Computed values

Rh⁻ + Br channel of DEA to gaseous RhBr | ωB97M-V//ωB97X-D3(BJ) (remark: not checked against measurements; includes a large, rough spin-orbit shift; an atom's spin-orbit lowering may be too small) | thermochemical threshold energy at 0 K: 2.20 eV
bcc W(001)/F/bcc W(001) junction with 8.3 F atoms per nm², bottom layer named first, in-plane close-packed directions parallel | PBEsol + Landauer transport (remark: the same calculation in r2SCAN missed its lab check on sharp joins of pure metals; an idealized interface) | specific resistance: 1.51 fΩ m² | mean electron reflection probability: 59.2 % | Landauer conductance per area: 0.3913 ×10¹⁵ S/m²
alpha-SnO in P4/nmm, Li interstitial, μi = μi(pure element) for every species | hybrid DFT (HSE06) (remark: an unsure finite-size correction; a lower state may be missing; not checked against measurements) | formation energy with Fermi level in mid gap: 0.14 eV | most stable charge with Fermi level in mid gap: 1 e | formation energy with Fermi level at valence band top (charge +1): -0.04 eV
TiSi2 in Fddd, B trapped at a vacancy of Si, B coordination: 3 Si + 3 Ti, incl. E_f(V_Si) vs. elemental Si, B source: B2H6, H2 released | RPBE on rescaled r2SCAN geometries (remark: not checked against measurements) | solution energy (without zero-point energy): 1.98 eV | solution energy (with zero-point energy from r2SCAN): 1.64 eV